Simulation summary

r²SCAN with HSE06 band edges run on Ca7NbSi4O17F in Pc, No. 7, V(Ca) defect, Wyckoff position 2a (0, 0.12, 0) finished: emission width at 300 K (electron capture at charge -1) = 0.78 eV
r²SCAN+rVV10 with HSE06 band edges run on BaThBr6 in Pmma, Ba on Th's site (remark: further charges may be stable) finished: emission width at 300 K (electron capture at charge -1) = 0.52 eV
r²SCAN with HSE06 band edges run on NaErS2 in R-3m, No. 166, P(S) defect finished: emission width at 300 K (electron capture at charge 0) = 0.40 eV
r²SCAN with HSE06 band edges run on CuMg2GaS4 in I-42m, S vacancy finished: emission width at 300 K (electron capture at charge +2) = 0.61 eV
r²SCAN with HSE06 band edges run on breyite (CaSiO3) in P-1, interstitial O finished: emission width at 300 K (electron capture at charge -1) = 0.88 eV
r²SCAN with HSE06 band edges run on Sr2Hf3O8 in C2/m, F on O's site, site 8j at 0.1 0.22 0.89 (remark: further charges may be stable) finished: emission width at 300 K (hole capture at charge 0) = 0.71 eV
r²SCAN+rVV10 with HSE06 band edges run on HgCd7Te8 in F-43m, Te on Hg's site (remark: further charges may be stable) finished: emission width at 300 K (electron capture at charge +1) = 0.31 eV
r²SCAN+rVV10 with HSE06 band edges run on 2H-WS2 in P63/mmc, No. 194, Cl(S) defect finished: emission width at 300 K (hole capture at charge 0) = 0.32 eV
r²SCAN with HSE06 band edges run on Sr3SbBO3 in P63/mmc, No. 194, V(Sr) defect, 2b site (0, 0, 0.25) (remark: further charges may be stable) finished: emission width at 300 K (electron capture at charge -1) = 0.37 eV
r²SCAN with HSE06 band edges run on delafossite AgScO2 in R-3m, interstitial Sc finished: emission width at 300 K (hole capture at charge +2) = 0.45 eV
r²SCAN with HSE06 band edges run on Hf2N2S in P-3m1, No. 164, Hf(i) defect (remark: further charges may be stable) finished: emission width at 300 K (electron capture at charge +3) = 0.36 eV
r²SCAN with HSE06 band edges run on ZnGa2S4 in P-42m, No. 111, Zn(Ga) defect (remark: further charges may be stable) finished: emission width at 300 K (electron capture at charge 0) = 0.37 eV